Simulation summary

Q: What does RPBE give for a Ge3≡Ge• dangling bond near the SiO₂/Ge(001) interface (0.7 Å into the Ge from interface 1, total charge 0, reaction: Ge• + HCl → Ge-Cl + H) (remark: one path at one site in one model; the released atom ends up bonded, not free; an end point may not be fully relaxed; not checked against measurements)?
A: The final-state energy, E_FS, with the bare neutral dangling bond and HCl in the gas phase as the energy zero is 0.97 eV.

Task: estimate the LC-ωPBE result for Ge_2Si≡Ge• near SiO₂ on relaxed Si₀.₂₅Ge₀.₇₅(001) (0.5 Å into the Si0.25Ge0.75 from interface 2, total charge 0, reaction: Ge• + HCl → Ge-Cl + H) (remark: one path at one site in one model; the released atom ends up bonded, not free; an end point may not be fully relaxed; not checked against measurements).
Answer: final-state energy, E_FS, with the bare neutral dangling bond and HCl in the gas phase as the energy zero -0.15 eV

Task: estimate the DFT-HSE06 result for a Si dangling bond (backed by three Si) near the interface of Al2O3 on Si(001) (0.5 Å into the Si from interface 2, the lower (001) face of Si against Al2O3, total charge 0, reaction: among the atoms of Si• + HCl, a step that breaks O-H) (remark: one path at one site in one model; an end point may not be fully relaxed; the path dips below its end; not checked against measurements).
Answer: final-state energy, E_FS, with the bare neutral dangling bond and HCl in the gas phase as the energy zero 0.59 eV